Crystal  Theory  Remark  Reaction enthalpy at 298 K [kJ/mol]
the gas-phase reaction Zr(MeCp)Et3 → Zr(MeCp)HEt2 + C2H4  CCSD(T)//PBE0-D3(BJ)  not checked against measurements  98.1
the gas-phase ligand exchange ScBr3 + SiH3N(CH3)2 → Sc(N(CH3)2)Br2 + SiH3Br  PBE0-D3(BJ)//ωB97X-D3(BJ)  not checked against measurements  36.3